Crystal & Symmetry & System & Method & Remark & Smallest-magnitude principal value of the ¹⁷O hyperfine tensor [MHz] & ¹⁷O A-tensor eigenvalue of intermediate magnitude [MHz] & Principal component of A(¹⁷O) with the largest absolute value [MHz] & A_iso^core(¹⁷O) [MHz] \\
\hline
α-alumina & R-3c & Zn-on-Al substitution adjacent to a Zn-on-Al substitution, charge -1, spin 1/2, about C1 symmetry, nucleus: O with 3 Al at 1.83 to 1.96 Å and 1 Zn at 2.14 Å, 2.48 Å from the atom with the most spin & HSE06 hybrid DFT & HSE06, which gave the structure, may spread the hole too far & 1.68 & 1.82 & -64.5 & 18.4 \\
monoclinic hafnium oxide & - & Pb-on-Hf substitution, charge +1, spin 1/2, about C1 symmetry, nucleus: O with 3 Hf at 2.05 to 2.13 Å, 2.66 Å from the atom with the most spin & HSE06 hybrid DFT & - & 2.32 & 2.70 & -16.6 & 5.26 \\
cubic yttrium oxide & Ia-3 & Ge-on-Y substitution adjacent to a Zr-on-Y substitution, charge +1, spin 1/2, on the Y site with 6 O at a mean 2.28 Å and the Y site with 6 O at a mean 2.28 Å, about C1 symmetry, nucleus: O with 1 Zr at 2.00 Å and 2 Y at 2.21 to 2.30 Å, 3.04 Å from the atom with the most spin & HSE06 hybrid DFT & this charge is never the stable one & -23.8 & -24.0 & -41.4 & 4.34 \\
HZO (HfZrO4) & Pc & Co-on-Hf substitution, polar orthorhombic phase, Hf and Zr in alternate (001) planes, charge +1, spin 1, about C1 symmetry, nucleus: O with 1 Co at 1.89 Å, 1 Zr at 2.48 Å and 1 Hf at 2.55 Å, 1.89 Å from the atom with the most spin & HSE06 hybrid DFT & a lower, rearranged state exists; the ground state is unsure & 31.6 & 37.0 & -158 & 56.6 \\
beta-Ga2O3 & C2/m & S on O's site next to S on O's site, charge +1, spin 1/2, on the O site with 3 Ga at a mean 1.91 Å and the O site with 3 Ga at a mean 1.91 Å, about Ci symmetry, nucleus: O with 4 Ga at 1.87 to 2.12 Å, 2.88 Å from the atom with the most spin, mean of 2 alike & HSE06 hybrid DFT & this charge is never the stable one & -7.43 & -7.72 & -15.4 & 1.82 \\
baddeleyite (zirconia) & - & Sc-on-Zr substitution adjacent to an O monovacancy, charge +2, spin 1/2, on the O site with 3 Zr at a mean 2.09 Å, about C1 symmetry, nucleus: O with 1 Sc at 2.17 Å and 2 Zr at 2.22 to 2.36 Å, with the most spin & HSE06 hybrid DFT & - & 72.8 & 74.5 & -280 & 102 \\